{"compound": "monoclinic Na2FeGeS4", "space_group": "C2", "system": "parallel spin alignment", "method": "DFT-LDA", "magnetic moment per atom [μB per atom]": 0.50}
{"compound": "orthorhombic Ba2Ti2O5", "space_group": "Pmmm", "method": "mBEEF", "magnetic moment per atom [μB per atom]": 0.07}
{"compound": "tetragonal AmO2", "space_group": "P42/mnm", "method": "AM05+U", "magnetic moment per atom [μB per atom]": 1.67}
{"compound": "cubic Cu4As6N12O", "space_group": "I-43m", "system": "at 12 GPa", "method": "DFT (PBEsol)", "magnetic moment per atom [μB per atom]": 0.02}
{"compound": "MnCoCd2", "space_group": "P4/mmm", "method": "DFT (PBEsol)", "magnetic moment per atom [μB per atom]": 1.22}
{"compound": "tetragonal CoCuO4", "space_group": "I41md", "method": "r2SCAN meta-GGA", "magnetic moment per atom [μB per atom]": 0.33}
{"compound": "cubic Fe3Ni", "space_group": "Pm-3n", "method": "AM05", "magnetic moment per atom [μB per atom]": 2.07}
{"compound": "rhombohedral FeNbO3", "space_group": "R-3c", "method": "r2SCAN meta-GGA", "magnetic moment per atom [μB per atom]": 0.60}
{"compound": "cubic Co2InGe", "space_group": "Fm-3m", "method": "rSCAN", "magnetic moment per atom [μB per atom]": 0.41}
{"compound": "EuCuSH", "space_group": "P4/nmm", "method": "r2SCAN meta-GGA", "magnetic moment per atom [μB per atom]": 1.75}
{"compound": "rhombohedral CrTa2NbN4", "space_group": "R3m", "method": "OFR2", "magnetic moment per atom [μB per atom]": 0.32}
{"compound": "FeRuZn6", "space_group": "Cmcm", "system": "+0.75% shear strain between [010] and [001]", "method": "r2SCAN meta-GGA", "magnetic moment per atom [μB per atom]": 0.00}